monoclinic Y2Sc3N5 (C2/m) | DFT-PBE | formation energy: -1.79 eV/atom
Pt2NiGe2 (Amm2) | MACE-MPA-0 (machine-learned potential) | formation energy: -0.38 eV/atom
rhombohedral PbSi6C4Ge3 (R3m) | PET-OMAD-S (machine-learned potential) | formation energy: 0.15 eV/atom
hexagonal Al2SbF (P-6m2) | DFT (LDA) | formation energy: -0.68 eV/atom
hexagonal ScAl2P3 (P-6m2) | MACE-MPA-0 (machine-learned potential) | formation energy: -0.68 eV/atom
monoclinic Ta3Te4 (C2/m) | DFT-PBEsol (remark: doubtful: it includes the strain energy of another functional's geometry) | formation energy: -0.25 eV/atom
Ga5AlN6 (P31m) | PET-OMat-S (machine-learned potential) | formation energy: -0.68 eV/atom
tetragonal Ge3S2Se (I4/mmm) | SevenNet-0 (machine-learned potential) | formation energy: -0.16 eV/atom
tetragonal FePtNi3 (I4mm) | PET-OMat-S (machine-learned potential) | formation energy: -0.04 eV/atom
hexagonal Mn4InGaO7 (P63/mmc) | PBE+U | formation energy: -2.02 eV/atom
Pt5SSe5Te4 (P3m1) | PBE+D3(BJ) | formation energy: -0.37 eV/atom
tetragonal Ti2Rh (I4/mcm) | optB88-vdW | formation energy: -0.46 eV/atom
rhombohedral ordered InSe0.5S0.5 (R3m) | PBE+D3 | formation energy: -0.59 eV/atom
monoclinic Pt3Hg3Ga2 (Pm) | SCAN (remark: doubtful: it includes the strain energy of another functional's geometry) | formation energy: -0.19 eV/atom
rhombohedral Li2SbNbO6 (R-3) | DFT (LDA) | formation energy: -2.50 eV/atom
hexagonal PbZnTe2 (P63mc) | rVV10 | formation energy: -0.31 eV/atom